According to r2SCAN+rVV10, Ni1 Te4 V1 (space group C2/m, No. 12) has a plasma frequency of 2.67 eV, a rms Fermi velocity of 4.26 ×10⁵ m/s, a resistivity times mean free path of 31.5 ×10⁻¹⁶ Ω m², a lowest plasma frequency of 1.90 eV, a highest plasma frequency of 3.29 eV and a resistivity times mean free path along best axis of 20.7 ×10⁻¹⁶ Ω m².
At the r2SCAN+rVV10 level, Ca3Y3MgSe8 (space group R-3m) shows a plasma frequency of 2.53 eV, a rms Fermi velocity of 5.51 ×10⁵ m/s, a resistivity times mean free path of 42.6 ×10⁻¹⁶ Ω m², a lowest plasma frequency of 2.42 eV, a highest plasma frequency of 2.58 eV and a resistivity times mean free path along best axis of 41.6 ×10⁻¹⁶ Ω m².
At the r²SCAN level, Ag3 Ca3 P1 (space group Cmcm, No. 63) shows a plasma frequency of 2.91 eV, a rms Fermi velocity of 5.03 ×10⁵ m/s, a resistivity times mean free path of 33.1 ×10⁻¹⁶ Ω m², a lowest plasma frequency of 1.03 eV, a highest plasma frequency of 3.99 eV and a resistivity times mean free path along best axis of 19.0 ×10⁻¹⁶ Ω m².
At the r²SCAN level, Fe1 Ni3 P2 (space group Ibam, No. 72) shows a plasma frequency of 2.31 eV, a rms Fermi velocity of 3.12 ×10⁵ m/s, a resistivity times mean free path of 32.1 ×10⁻¹⁶ Ω m², a lowest plasma frequency of 1.92 eV, a highest plasma frequency of 2.67 eV and a resistivity times mean free path along best axis of 24.8 ×10⁻¹⁶ Ω m².
At the r²SCAN level, Cu2 Lu1 Si2 (space group I4/mmm, No. 139) shows a plasma frequency of 4.85 eV, a rms Fermi velocity of 8.41 ×10⁵ m/s, a resistivity times mean free path of 18.3 ×10⁻¹⁶ Ω m², a lowest plasma frequency of 4.45 eV, a highest plasma frequency of 5.04 eV and a resistivity times mean free path along best axis of 18.1 ×10⁻¹⁶ Ω m².
At the r²SCAN level, RhPd2Pt2 (space group R-3m) shows a plasma frequency of 6.30 eV, a rms Fermi velocity of 3.90 ×10⁵ m/s, a resistivity times mean free path of 6.08 ×10⁻¹⁶ Ω m², a lowest plasma frequency of 4.46 eV, a highest plasma frequency of 7.05 eV and a resistivity times mean free path along best axis of 4.85 ×10⁻¹⁶ Ω m².
At the r²SCAN level, Ag5 Al4 Ga2 (space group C2/m, No. 12) shows a plasma frequency of 5.05 eV, a rms Fermi velocity of 7.75 ×10⁵ m/s, a resistivity times mean free path of 16.2 ×10⁻¹⁶ Ω m², a lowest plasma frequency of 4.52 eV, a highest plasma frequency of 5.31 eV and a resistivity times mean free path along best axis of 14.4 ×10⁻¹⁶ Ω m².
According to r²SCAN, Co2 Sc3 Si2 (space group Pbcm, No. 57) has a plasma frequency of 1.83 eV, a rms Fermi velocity of 1.76 ×10⁵ m/s, a resistivity times mean free path of 29.2 ×10⁻¹⁶ Ω m², a lowest plasma frequency of 1.28 eV, a highest plasma frequency of 2.43 eV and a resistivity times mean free path along best axis of 19.6 ×10⁻¹⁶ Ω m².
At the r²SCAN level, Cr2 P2 Sr1 (space group I4/mmm, No. 139) shows a plasma frequency of 3.31 eV, a rms Fermi velocity of 4.17 ×10⁵ m/s, a resistivity times mean free path of 19.1 ×10⁻¹⁶ Ω m², a lowest plasma frequency of 1.84 eV, a highest plasma frequency of 3.84 eV and a resistivity times mean free path along best axis of 14.0 ×10⁻¹⁶ Ω m².
At the r²SCAN level, Mg3 Rh1 Ru2 Sn3 (space group P-62m, No. 189) shows a plasma frequency of 3.57 eV, a rms Fermi velocity of 4.37 ×10⁵ m/s, a resistivity times mean free path of 17.8 ×10⁻¹⁶ Ω m², a lowest plasma frequency of 3.09 eV, a highest plasma frequency of 3.79 eV and a resistivity times mean free path along best axis of 16.2 ×10⁻¹⁶ Ω m².
At the r²SCAN level, Al9 La1 Ni3 (space group R32, No. 155) shows a plasma frequency of 3.10 eV, a rms Fermi velocity of 5.52 ×10⁵ m/s, a resistivity times mean free path of 29.3 ×10⁻¹⁶ Ω m², a lowest plasma frequency of 2.93 eV, a highest plasma frequency of 3.18 eV and a resistivity times mean free path along best axis of 27.9 ×10⁻¹⁶ Ω m².
According to r²SCAN, Li5Mg7 (space group C2/m) has a plasma frequency of 5.70 eV, a rms Fermi velocity of 8.89 ×10⁵ m/s, a resistivity times mean free path of 14.2 ×10⁻¹⁶ Ω m², a lowest plasma frequency of 5.32 eV, a highest plasma frequency of 5.96 eV and a resistivity times mean free path along best axis of 12.7 ×10⁻¹⁶ Ω m².
According to r²SCAN, In4 Rh1 Y5 (space group P4/mmm, No. 123) has a plasma frequency of 3.44 eV, a rms Fermi velocity of 4.87 ×10⁵ m/s, a resistivity times mean free path of 22.4 ×10⁻¹⁶ Ω m², a lowest plasma frequency of 2.00 eV, a highest plasma frequency of 3.97 eV and a resistivity times mean free path along best axis of 17.3 ×10⁻¹⁶ Ω m².
According to r²SCAN, In3 Pt1 Y4 (space group P4/mmm, No. 123) has a plasma frequency of 3.95 eV, a rms Fermi velocity of 5.40 ×10⁵ m/s, a resistivity times mean free path of 18.4 ×10⁻¹⁶ Ω m², a lowest plasma frequency of 3.16 eV, a highest plasma frequency of 4.29 eV and a resistivity times mean free path along best axis of 16.1 ×10⁻¹⁶ Ω m².
According to r²SCAN, Fe5 Pt4 (space group I4/mmm, No. 139) has a plasma frequency of 5.57 eV, a rms Fermi velocity of 5.50 ×10⁵ m/s, a resistivity times mean free path of 11.6 ×10⁻¹⁶ Ω m², a lowest plasma frequency of 5.41 eV, a highest plasma frequency of 5.87 eV and a resistivity times mean free path along best axis of 8.30 ×10⁻¹⁶ Ω m².
According to r²SCAN, Co1 Er2 Ga8 (space group P4/mmm, No. 123) has a plasma frequency of 5.16 eV, a rms Fermi velocity of 7.27 ×10⁵ m/s, a resistivity times mean free path of 14.4 ×10⁻¹⁶ Ω m², a lowest plasma frequency of 3.43 eV, a highest plasma frequency of 5.83 eV and a resistivity times mean free path along best axis of 11.5 ×10⁻¹⁶ Ω m².